With r²SCAN+rVV10 with HSE06 band edges, we obtain for ML WSSe (S side down) in contact with PtTe (remark: this method failed a lab check: a barrier's change between two contacts, against spectra) an n-type barrier height of 0.819 eV and a p-type barrier height of 1.111 eV.
With r²SCAN+rVV10 with HSE06 band edges, we obtain for the α-cristobalite-structured SiO2(001)–Co(0001) interface an n-type barrier height of 3.42 eV.
With r²SCAN+rVV10 with HSE06 band edges, we obtain for Cmcm CaAg(001) on P63mc CdSe(10-10) (remark: this method failed a lab check: a barrier's change between two metals on one substrate) an n-type barrier height of -0.27 eV and a p-type barrier height of 1.73 eV.
With r²SCAN with hybrid band edges, we obtain for Pr0.7Al0.3O1.5/Ge7Sn (remark: a learned potential made the glass; this method failed its lab check; 4f levels left out) a conduction band step from Ge7Sn to Pr0.7Al0.3O1.5 of 3.337 eV and a valence band step from Pr0.7Al0.3O1.5 to Ge7Sn of 1.992 eV.
With r²SCAN with HSE06 band edges, we obtain for the ZrSi2/Si(110) interface (remark: this method failed its lab check) an n-type barrier height of 0.50 eV and a p-type barrier height of 0.62 eV. In the lab, ZrSi2 on Si shows a Schottky barrier for electrons of 0.55 eV (n-type Si) and a Schottky barrier for holes of 0.55 eV (p-type).
Calculations on P4/mmm FePt(001) on F-43m CdSe(100) with r²SCAN+rVV10 with HSE06 band edges (remark: this method failed a lab check: a barrier's change between two metals on one substrate) yield an n-type barrier height of 0.43 eV and a p-type barrier height of 0.96 eV.
Calculations on Zr impurity at the Ti site of the TiSi(111)/Si(001) heterointerface (1.12 × 10¹⁴ atoms per square centimeter) with HSE06 (remark: an idealized interface; the same calculation in r2SCAN failed its lab check) yield a Schottky barrier height for electrons, φ_Bn of 0.51 eV and a valence-band Schottky barrier of 0.64 eV.
Calculations on the Ir2Si/SiGe(110) interface with r²SCAN with HSE06 band edges yield an n-type barrier height of 0.82 eV and a p-type barrier height of 0.22 eV.
Calculations on the Ag(111)/HfO2(011) (Pbca) contact with r²SCAN+rVV10 with HSE06 band edges (remark: this method failed a lab check: a barrier's change between two metals on one substrate) yield an n-type barrier height of 2.44 eV and a p-type barrier height of 3.57 eV.
With r²SCAN+rVV10 with HSE06 band edges, we obtain for ML PtSe2 in contact with Ir(111) (remark: this method failed a lab check: a barrier's change between two contacts, against spectra) an n-type barrier height of 1.144 eV and a p-type barrier height of 0.597 eV.
Calculations on the PdSn4/6H-SiC(000-1) interface with r²SCAN with HSE06 band edges (remark: this method failed its lab check) yield an n-type barrier height of 2.21 eV and a p-type barrier height of 0.70 eV.
With r²SCAN with hybrid band edges, we obtain for Ti0.6Ga0.4O1.8/4H-SiC (remark: a learned potential made the glass; this method failed a lab check: barrier for electrons) a conduction band step from 4H-SiC to Ti0.6Ga0.4O1.8 of -0.043 eV.
With r²SCAN+rVV10 with HSE06 band edges, we obtain for the CuTe(001)/SiGe(110) contact (remark: this method failed a lab check: a barrier's change between two metals on one substrate) an n-type barrier height of 0.59 eV and a p-type barrier height of 0.42 eV.
With r²SCAN with HSE06 band edges, we obtain for the Bi/AlN(0001) interface (remark: this method failed its lab check) an n-type barrier height of 2.13 eV and a p-type barrier height of 3.48 eV.
Calculations on the Ti3Al(0001)/CoCr2O4(111) contact with r²SCAN+rVV10 with HSE06 band edges (remark: this method failed a lab check: a barrier's change between two metals on one substrate) yield an n-type barrier height of 1.32 eV and a p-type barrier height of 2.53 eV.
Calculations on the LaRu2/GaAs(001) interface with r²SCAN with HSE06 band edges (remark: this method failed its lab check) yield an n-type barrier height of 0.50 eV and a p-type barrier height of 0.73 eV.